Compound & Symmetry & Theory & Result & measured \\
\hline
MnP-type iridium monosilicide & Pnma, orthorhombic & r2SCAN & density 12.95 g/cm³; energy above competing phases -28 meV/atom; cohesive energy 6.61 eV/atom; states at Fermi level 0.35 per eV per atom & density 13.1 g/cm³ \\
thallium(I) oxide & R-3m, rhombohedral & r2SCAN & density 9.87 g/cm³; cohesive energy 3.00 eV/atom & Tl2O (rhombohedral, R-3m): density 10.36 g/cm³ \\
CsInO & P3121, trigonal & r2SCAN+rVV10 & density 4.80 g/cm³; cohesive energy 3.31 eV/atom & - \\
cobalt pyrovanadate & P21/c, monoclinic & r2SCAN+U & density 4.28 g/cm³; energy above competing phases -8 meV/atom & - \\
Pt2HfO6 & Pnnm, orthorhombic & r2SCAN & density 10.79 g/cm³; energy above competing phases 40 meV/atom; cohesive energy 5.51 eV/atom & - \\
GdAuO3 & Pbcm & r2SCAN & density 9.70 g/cm³; energy above competing phases -24 meV/atom; cohesive energy 5.23 eV/atom & - \\
Y2BeSi3 & P6/mmm, hexagonal & r2SCAN & density 4.16 g/cm³; energy above competing phases 14 meV/atom; cohesive energy 5.05 eV/atom; states at Fermi level 0.24 per eV per atom & - \\
ZnGa2GeN4 & Cmc21, orthorhombic & r2SCAN & density 6.10 g/cm³; energy above competing phases 15 meV/atom; cohesive energy 4.25 eV/atom & - \\
SbNOF6 & P-1, triclinic & r2SCAN+rVV10 & density 3.61 g/cm³; energy above competing phases -63 meV/atom; cohesive energy 3.68 eV/atom & - \\
NaY2Hf4C2N5 & R-3m, rhombohedral & r2SCAN & density 9.09 g/cm³; energy above competing phases 62 meV/atom; cohesive energy 6.82 eV/atom & - \\
GaAlGe4As2 & R3m & r2SCAN+rVV10 & density 4.91 g/cm³; energy above competing phases 30 meV/atom; cohesive energy 3.87 eV/atom & - \\
LiPdGa & P3m1, trigonal & r2SCAN & density 7.27 g/cm³; energy above competing phases 50 meV/atom; cohesive energy 3.41 eV/atom; states at Fermi level 0.35 per eV per atom & - \\